2H-MoSe₂ [P6₃/mmc], phosphorus replacing molybdenum / HSE (remark: a charge may not be stable; this method missed its lab check) / highest stable charge 1 e / lowest stable charge -1 e
amorphous ternary oxide containing indium and zinc in a mole ratio of 1 to 1, Zn atom (bonded to 4 O at 1.93 to 2.06 Å), quenched sample no. 4, free of defects / HSE06 on r2SCAN geometries (remark: such values missed their lab check; a learned potential made the glass) / quadrupole coupling C_Q of ⁶⁷Zn 25.6 MHz
CoCp(CO)2 adsorbed on bare rutile SnO2(110), coverage 0.78 per nm², intact / r2SCAN+rVV10 / net Bader charge on the adsorbate 0.49 e / vacuum level shift on adsorption -0.99 eV
OH-terminated α-cristobalite SiO₂(101) bearing 4.9 single Si–OH groups per square nanometer, C atom (in C2HO3Ru; bonded to O and Ru; one of 2 alike) of the adsorbed product of the step O-Ru(C5H5)(CO)2* + H2O → O-Ru(OH)(CO)2* + CpH (earlier: RuCpEt(CO)2 binds at O-H and loses Et as C2H6), coverage 0.61 × 10¹⁴ cm⁻² / r2SCAN ΔSCF on r2SCAN+rVV10 geometries (remark: its lab check passed, but had no case like this; the product may have lower forms; less sure, as electrons probably drifted into a level that the hole pulls down) / core-level C 1s binding energy (from the vacuum level of the adsorbate-free surface, calibrated to one measured line) 294.04 eV
amorphous In-Ga-Zn-O (In:Ga:Zn = 3:1:2), O atom (of a hydroxyl; neighbours In at 2.27 Å (which has 6 O), In at 2.30 Å (5 O), In at 2.32 Å (6 O); H at 0.977 Å; 0.98 Å from the defect) at interstitial H (charge -1; as a hydroxyl; nearest metals In at 2.3 Å, In at 2.4 Å, In at 2.4 Å, In at 2.8 Å and In at 2.9 Å) / r²SCAN (remark: not checked against measurements; a learned potential made the glass; it may ionize in a larger cell; metals trap two of the electrons, and in HSE06 such forms are almost never as stable as charge +1; without the cell's charged background, about 0.2 eV higher per unit of positive charge; with the core hole its sign may differ) / initial-state O 1s binding-energy shift (relative to its element's mean in the defect-free film) 0.83 eV / initial-state O 1s binding-energy shift (relative to the same atom without the defect) 1.08 eV
PtGe2 [Pnnm], r2SCAN structure, axes c < a < b / HSE06 + Boltzmann transport with a constant mean free path (remark: the same calculation in r2SCAN missed its lab check) / apparent carrier density from the size of the mean Hall coefficient at 295 K 1.19 ×10²² cm⁻³ / Hall mobility at 295 K per nm of mean free path 3.07 cm²/(V s)
Hf-doped zinc-blende Al₀.₆₇Sc₀.₃₃N (18.8% of cation sites) with 6.25% compensating cation vacancies, σ = 0, single SQS configuration, Al₂₀Sc₁₆Hf₉N₄₈ / HSE06 on r2SCAN+rVV10 geometries (remark: not checked against measurements) / energy relative to the wurtzite phase 207.4 meV per formula unit
gas-phase abstraction Cu(acac)2 + CH3 → Cu(CH3C(O)CHC(CH2)O)(acac) + CH4, acac: acetylacetonate / ωB97X-D3(BJ) / activation entropy at 298 K and 1 bar (from separated reactants, triplet path) -120.7 J/(mol K) / zero-point contribution to the activation enthalpy (from separated reactants, triplet path) -2.4 kJ/mol
surface-bound atomic oxygen on copper (100), 1.7 O atoms per nm², energetically preferred site / rev-vdW-DF2 / height of O above the clean surface's top atoms 0.87 Å / distance from O to the nearest Cu 1.99 Å / Bader charge of O -0.99 e
W [Im-3m], Ti solute–vacancy exchange jump into a neighboring W site, hop length 2.74 Å, hop vector (0.5, 0.5, 0.5) in units of the lattice vectors a, b, c / RPBE (remark: not checked against measurements) / energy barrier 1.22 eV
bixbyite In₂O₃, magnesium replacing indium, In site with C2 symmetry, charge state -1 / HSE / on-site force constant of Mg (softest direction) 6.2 eV/Å² / on-site force constant of Mg (intermediate direction) 7.9 eV/Å² / on-site force constant of Mg (stiffest direction) 8.5 eV/Å²
Cr-doped m-ZrO₂ (P21/c), 12.5 cat% Cr, with 3.12% compensating O vacancies, σ = 0, single SQS configuration, Zr₂₈Cr₄O₆₂ / HSE06 on r2SCAN+rVV10 geometries (remark: not checked against measurements) / highest filled level relative to the polar Pca21 phase's (aligned at the anions) -0.11 eV / lowest empty level relative to the polar Pca21 phase's (aligned at the anions) -0.09 eV
gaseous CF3CFCF2CF3 / ωB97M-V//ωB97X-D3(BJ) (remark: not checked against measurements) / adiabatic ionization energy (the cation is rearranged) 9.36 eV
a free-standing (001) film of 6 cation layers cut from tetragonal (P42/nmc) Hf0.5Zr0.5O2, indexed on a 3.6 × 3.6 × 5.2 Å cell, Hf and Zr in alternate planes, with 1 HCl taken up on each face per 26 Å² cell / r2SCAN on r2SCAN+rVV10 geometries (remark: not checked against measurements; the film left that phase as it relaxed, and what it became depends on the search; sensitive to the arrangement of H) / magnitude of the difference between its faces' vacuum levels 0.00 eV
near-interface Si dangling bond (back bonds: 2 Si, 1 O) in a HfO₂/SiO₂/Si(001) stack, 0.6 Å into the Si from interface 1, the upper (001) face of Si against SiO2, total charge 0, reaction: Si-H + NH3 → Si-NH2 + H2 / r²SCAN (remark: one path at one site in one model; an end point may not be fully relaxed; only H's modes are counted; not checked against measurements) / zero-point correction to the forward barrier (with hydrogen) -0.084 eV / zero-point correction to the forward barrier (with deuterium) -0.059 eV / zero-point correction to the reverse barrier (with hydrogen) 0.051 eV / zero-point correction to the reverse barrier (with deuterium) 0.036 eV / zero-point correction to the reaction energy (with hydrogen) -0.135 eV / zero-point correction to the reaction energy (with deuterium) -0.095 eV
Co at the (10-12)[1-210] symmetric tilt grain boundary in hcp Ru, substituting for Ru, 1.46 solute atoms per nm² / r²SCAN (remark: the functionals differ on the solute's moment) / magnetic moment of the Co solute 1.55 μB